DFT results

compound; symmetry; system; method; remark; result
orthorhombic YF3; Pnma; Ca on Y's site; DD-RSH-CAM; "a lower state may be missing; a further charge may be stable; this method missed its lab check"; "maximum stable charge state, q_max 1 e; q_min (lowest stable charge state) -1 e"
Al4Sb3As; P-43m, cubic; interstitial C (C(i)), ordered phase of the alloy; HSE06; "a lower state may be missing; this method missed its lab check"; "maximum stable charge state, q_max 1 e; q_min (lowest stable charge state) -2 e"
MgZn3Se4; P-43m, cubic; substitutional F impurity at the Se site (FSe), ordered phase of the alloy; HSE06; this method missed its lab check; "maximum stable charge state, q_max 1 e; q_min (lowest stable charge state) -1 e"
Ga3AlP4; P-43m, cubic; substitutional B impurity at the P site (BP), ordered phase of the alloy; DD-RSH-CAM; -; "maximum stable charge state, q_max 0.00 e; q_min (lowest stable charge state) -2 e"
InAl3As4; P-43m, cubic; substitutional Re impurity at the In site (ReIn), ordered phase of the alloy; HSE06; a charge may not be stable; maximum stable charge state, q_max 2 e
ZrO2; Pca21, orthorhombic; substitutional Na impurity at the Zr site (NaZr); DD-RSH-CAM; -; "maximum stable charge state, q_max 1 e; q_min (lowest stable charge state) -3 e"
wurtzite CdSe; -; substitutional Pd impurity at the Cd site (PdCd); HSE06; -; "maximum stable charge state, q_max 1 e; q_min (lowest stable charge state) -1 e"
wurtzite CdS; P63mc; Ir on Cd's site; HSE06; -; "maximum stable charge state, q_max 2 e; q_min (lowest stable charge state) 0.00 e"